amorphous In-Ga oxide (In:Ga = 2:1), O atom (bonded to 4 In; 2.57 Å from the defect) at interstitial H (charge +1; as a hydroxyl; nearest metals In at 2.5 Å, In at 2.7 Å, In at 2.7 Å, In at 2.8 Å and In at 2.9 Å) / DFT (r2SCAN) (remark: such values missed their lab check; a learned potential made the glass) / C_Q(¹⁷O): 1.69 MHz / EFG asymmetry parameter η: 0.86
a-In-Zn-O (cation ratio In:Zn = 1:2), O atom (bonded to 1 In and 2 Zn; 3.84 Å from the defect) at interstitial H (charge -1; as H on metal; nearest metals Zn at 1.6 Å, In at 1.8 Å, Zn at 2.4 Å, Zn at 2.9 Å and Zn at 3.1 Å) / DFT (r2SCAN) (remark: such values missed their lab check; a learned potential made the glass; usually not the lowest form at this charge) / C_Q(¹⁷O): 5.42 MHz / EFG asymmetry parameter η: 0.42
amorphous In-Ga-Zn oxide (In:Ga:Zn = 3:1:1), O atom (bonded to 2 In and 2 Ga; 3.60 Å from the defect) at an O vacancy with one H 2.2 Å away (charge -1; as H on metal; the missing O was bonded to 2 In and 1 Zn; the metals nearest to the vacant site are In at 1.6 Å, Zn at 1.7 Å, In at 2.4 Å, Ga at 3.3 Å and In at 3.5 Å) / DFT (r2SCAN) (remark: such values missed their lab check; a learned potential made the glass; it may ionize in a larger cell; metals trap two of the electrons, and in HSE06 such forms are almost never as stable as charge +1; the sign means little, as η is near 1) / C_Q(¹⁷O): 1.65 MHz / EFG asymmetry parameter η: 0.91
amorphous mixed oxide of indium, gallium and zinc in the atomic proportions 2:3:1, O atom (bonded to 2 In and 1 Ga; 3.86 Å from the defect) at an O vacancy holding two H (charge 0; as two H on metals; the missing O was bonded to 1 In and 2 Ga; nearest metals Ga at 1.8 Å, In at 2.2 Å, Ga at 2.4 Å, Ga at 3.4 Å and Ga at 3.8 Å) / HSE06 on r2SCAN geometries (remark: such values missed their lab check; a learned potential made the glass) / C_Q(¹⁷O): 5.13 MHz
a-InGaZnO₄ obtained at a quenching rate of 3 K ps⁻¹, O atom (bonded to 1 In and 2 Ga; 3.18 Å from the defect) at an O vacancy (charge 0; the missing O was bonded to 2 In and 1 Ga; nearest metals In at 1.4 Å, In at 2.3 Å, Ga at 2.4 Å, In at 3.1 Å and Zn at 3.2 Å) / HSE06 on r2SCAN geometries (remark: such values missed their lab check; a learned potential made the glass) / C_Q(¹⁷O): 5.00 MHz
amorphous mixed oxide of indium, gallium and zinc in the atomic proportions 3:1:2, O atom (bonded to 1 In and 2 Ga; 2.75 Å from the defect) at an O vacancy holding two H (charge 0; as two H on metals; the missing O was bonded to 4 In; nearest metals In at 2.1 Å, In at 2.2 Å, In at 2.5 Å, In at 2.5 Å and Ga at 3.6 Å) / LAK on r2SCAN geometries (remark: such values missed their lab check; a learned potential made the glass) / C_Q(¹⁷O): 5.27 MHz
amorphous Ga-Zn oxide (Ga:Zn = 5:1), O atom (bonded to 2 Ga and 1 Zn; 3.43 Å from the defect) at an O vacancy holding two H (charge +2; as one H on metal and a hydroxyl; the missing O was bonded to 2 Ga and 1 Zn; nearest metals Ga at 1.8 Å, Ga at 2.1 Å, Zn at 2.5 Å, Ga at 2.9 Å and Ga at 3.1 Å) / DFT (r2SCAN) (remark: such values missed their lab check; a learned potential made the glass) / C_Q(¹⁷O): -5.55 MHz / EFG asymmetry parameter η: 0.80
amorphous mixed oxide of indium, gallium and zinc in the atomic proportions 1:3:2, O atom (bonded to 1 In, 1 Ga and 1 Zn at 1.83 to 2.14 Å), pristine, quenched model 6 / LAK on r2SCAN geometries (remark: such values missed their lab check; a learned potential made the glass) / C_Q(¹⁷O): 4.69 MHz
amorphous mixed oxide of indium, gallium and zinc in the atomic proportions 1:3:6, O atom (bonded to 1 In, 1 Ga and 2 Zn at 1.94 to 2.20 Å), pristine, quenched model 8 / r2SCAN with semicore states (remark: such values missed their lab check; a learned potential made the glass) / C_Q(¹⁷O): 1.98 MHz
amorphous mixed oxide of indium, gallium and zinc in the atomic proportions 1:1:4, O atom (bonded to 1 Ga and 3 Zn at 1.93 to 2.07 Å), pristine, quenched model 6 / LAK on r2SCAN geometries (remark: such values missed their lab check; a learned potential made the glass) / C_Q(¹⁷O): 1.57 MHz
amorphous In-Ga-Zn oxide (In:Ga:Zn = 2:1:1), O atom (bonded to 4 In; 2.38 Å from the defect) at an O vacancy with one H 2.6 Å away (charge -1; as H on metal; the missing O was bonded to 3 In; the metals nearest to the vacant site are In at 1.7 Å, In at 1.8 Å, In at 2.3 Å, In at 3.1 Å and Ga at 3.4 Å) / LAK on r2SCAN geometries (remark: such values missed their lab check; a learned potential made the glass; it may ionize in a larger cell; metals trap two of the electrons, and in HSE06 such forms are almost never as stable as charge +1; the sign means little, as η is near 1) / C_Q(¹⁷O): 1.99 MHz
amorphous In-Ga-Zn oxide (In:Ga:Zn = 2:1:3), O atom (bonded to 2 In and 2 Zn; to 1 In and 2 Zn without the defect; 2.81 Å from the defect) at interstitial H (charge -1; as H on metal; nearest metals Zn at 1.5 Å, Zn at 1.8 Å, Zn at 1.9 Å, Zn at 2.9 Å and Zn at 3.4 Å) / HSE06 on r2SCAN geometries (remark: such values missed their lab check; a learned potential made the glass; usually not the lowest form at this charge; includes a lasting rearrangement of the glass) / C_Q(¹⁷O): 1.53 MHz
a-In-Zn-O (cation ratio In:Zn = 2:1), O atom (bonded to 3 In and 1 Zn; 3.45 Å from the defect) at an O vacancy (charge +2; the missing O was bonded to 4 In and 1 Zn; nearest metals Zn at 2.3 Å, In at 2.4 Å, In at 2.4 Å, In at 2.5 Å and In at 2.8 Å) / HSE06 on r2SCAN geometries (remark: such values missed their lab check; a learned potential made the glass; includes a lasting rearrangement of the glass) / C_Q(¹⁷O): 5.67 MHz
a-Ga-Zn-O (cation ratio Ga:Zn = 1:5), O atom (bonded to 1 Ga and 3 Zn; 3.88 Å from the defect) at interstitial H (charge -1; as a hydroxyl; nearest metals Zn at 2.3 Å, Zn at 2.4 Å, Zn at 2.5 Å, Ga at 2.5 Å and Zn at 2.7 Å) / HSE06 on r2SCAN geometries (remark: such values missed their lab check; a learned potential made the glass; metals trap two of the electrons, and in HSE06 such forms are almost never as stable as charge +1; includes a lasting rearrangement of the glass) / C_Q(¹⁷O): -1.58 MHz
a-In-Zn-O (cation ratio In:Zn = 5:1), O atom (bonded to 3 In; to 4 In without the defect; 2.77 Å from the defect) at an O vacancy (charge +2; the missing O was bonded to 4 In; nearest metals In at 2.4 Å, In at 2.4 Å, In at 2.6 Å, In at 2.7 Å and In at 3.6 Å) / LAK on r2SCAN geometries (remark: such values missed their lab check; a learned potential made the glass) / C_Q(¹⁷O): -3.11 MHz
a-In-Ga-O (cation ratio In:Ga = 1:2), O atom (bonded to 1 In and 2 Ga at 1.87 to 2.13 Å), pristine, quenched model 5 / LAK on r2SCAN geometries (remark: such values missed their lab check; a learned potential made the glass) / C_Q(¹⁷O): 4.82 MHz
amorphous mixed oxide of indium, gallium and zinc in the atomic proportions 4:1:1, O atom (bonded to 4 In at 2.23 to 2.31 Å), pristine, quenched model 7 / r2SCAN with semicore states (remark: such values missed their lab check; a learned potential made the glass) / C_Q(¹⁷O): -1.97 MHz
amorphous mixed oxide of indium, gallium and zinc in the atomic proportions 3:2:1, O atom (bonded to 3 In and 1 Ga; 3.46 Å from the defect) at an O vacancy holding two H (charge +2; as one H on metal and a hydroxyl; the missing O was bonded to 2 In and 2 Ga; nearest metals Ga at 1.7 Å, In at 2.3 Å, In at 2.4 Å, Ga at 2.6 Å and In at 3.5 Å) / DFT (r2SCAN) (remark: such values missed their lab check; a learned potential made the glass) / C_Q(¹⁷O): 2.82 MHz / EFG asymmetry parameter η: 0.68
amorphous In₂O₃ (a-In₂O₃), O atom (bonded to 4 In; 3.45 Å from the defect) at an O vacancy with one H 3.3 Å away (charge -1; as H on metal; the missing O was bonded to 3 In; the metals nearest to the vacant site are In at 1.4 Å, In at 1.9 Å, In at 2.3 Å, In at 3.1 Å and In at 3.8 Å) / LAK on r2SCAN geometries (remark: such values missed their lab check; a learned potential made the glass; metals trap two of the electrons, and in HSE06 such forms are almost never as stable as charge +1) / C_Q(¹⁷O): 3.41 MHz
a-Ga-Zn-O (cation ratio Ga:Zn = 2:1), O atom (bonded to 2 Ga and 1 Zn at 1.83 to 1.96 Å), pristine, quenched model 7 / r2SCAN with semicore states (remark: such values missed their lab check; a learned potential made the glass) / C_Q(¹⁷O): 5.92 MHz
a-In-Ga-O (cation ratio In:Ga = 1:1), O atom (bonded to 1 In and 2 Ga; to 2 In and 2 Ga without the defect; 2.51 Å from the defect) at an O vacancy (charge +2; the missing O was bonded to 3 In and 1 Ga; nearest metals In at 2.3 Å, Ga at 2.4 Å, In at 2.6 Å, In at 2.8 Å and In at 3.8 Å) / DFT (r2SCAN) (remark: such values missed their lab check; a learned potential made the glass) / C_Q(¹⁷O): 3.81 MHz / EFG asymmetry parameter η: 0.66
amorphous Ga-Zn oxide (Ga:Zn = 1:1), O atom (bonded to 1 Ga and 2 Zn; 2.84 Å from the defect) at an O vacancy holding one H (charge +1; as H on metal; the missing O was bonded to 1 Ga and 3 Zn; nearest metals Zn at 2.0 Å, Zn at 2.0 Å, Ga at 2.1 Å, Zn at 2.1 Å and Ga at 3.2 Å) / HSE06 on r2SCAN geometries (remark: such values missed their lab check; a learned potential made the glass) / C_Q(¹⁷O): 4.51 MHz
amorphous mixed oxide of indium, gallium and zinc in the atomic proportions 1:4:1, O atom (bonded to 2 In, 1 Ga and 1 Zn; 3.03 Å from the defect) at an O vacancy (charge 0; the missing O was bonded to 3 Ga; nearest metals Ga at 1.2 Å, Ga at 1.7 Å, Ga at 3.0 Å, Zn at 3.1 Å and Ga at 3.5 Å) / DFT (r2SCAN) (remark: such values missed their lab check; a learned potential made the glass) / C_Q(¹⁷O): 2.58 MHz / EFG asymmetry parameter η: 0.71
a-In-Zn-O (cation ratio In:Zn = 1:5), O atom (bonded to 1 In and 3 Zn at 1.94 to 2.24 Å) (the higher in coupling of 2 such), pristine, quenched model 5 / r2SCAN with semicore states (remark: such values missed their lab check; a learned potential made the glass) / C_Q(¹⁷O): -1.68 MHz